DFT results

PbGe7 [Pmm2] / rSCAN / DOS near EF (about ±0.2 eV) 0.043 states/eV per atom
Al4Co2Fe [No. 139] / DFT (PBEsol) / lattice constant a 5.618 Å / unit-cell parameter c 5.639 Å / density ρ 5.255 g/cm3 / average nearest-neighbor distance 2.436 Å
Fe3Ga2Ni3 [No. 69] / DFT (r2SCAN) / net spin moment 1.20 Bohr magnetons per atom
BaCu2Ni3 [No. 191] / HSE12s / DOS near EF (about ±0.2 eV) 0.355 states/eV per atom
ordered Cs0.5K0.5Br [No. 225] / LAK / V/N 36.6 Å^3/atom
CMoNTi [No. 119], lattice fixed to that of TiNbCN / WC / DOS near EF (about ±0.2 eV) 0.619 states/eV per atom
Br5ClSn2Sr [No. 8] / DFT (r2SCAN) / minimum optical phonon frequency ω_min at the Γ point (imaginary modes negative) -37.51 cm⁻¹ / average high-frequency dielectric constant 4.082 / long-wavelength index of refraction (isotropic average) 2.020
ordered Ge1.5Si1.5C [No. 25] / DFT (LDA) / DOS near EF (about ±0.2 eV) 0.078 states/eV per atom
HfMgN4TiZn [No. 10] / DFT (PBEsol) / V/N 10.4 Å^3/atom
SiTiZn2 [No. 123], -2% biaxial strain parallel to (001) / DFT (r2SCAN) / ε⊥ (normal to the (001) plane) 1.239 %
galena (lead sulfide) [No. 225], under uniaxial strain of -0.5% in the [110] direction / DFT (PBEsol) / energy relative to the unstrained structure 0.145 meV atom⁻¹ / σ (uniaxial, tension positive) -0.320 GPa
MgZnHfO4 [Imma] / DFT (PBEsol) (remark: doubtful: two programs disagree under PBEsol) / mh* (harmonic average over directions) 1.241 m0
CaHPZn [No. 166] / DFT (r2SCAN) (remark: without LO-TO splitting) / highest-frequency Γ mode without LO–TO splitting 1317 cm⁻¹
GaNTi2 [No. 160] / DFT (PBEsol) / bulk modulus B0 170 GPa [lab value: GaNTi2 (hexagonal): bulk modulus 189 GPa (from compression to about 50 GPa)]
GaLaRh [No. 38] / r²SCAN-L (remark: doubtful: it includes the strain energy of another functional's geometry) / formation energy per atom -0.80 eV per atom
PdPtTi [No. 129] / DFT (PBEsol) / formation energy per atom -0.75 eV per atom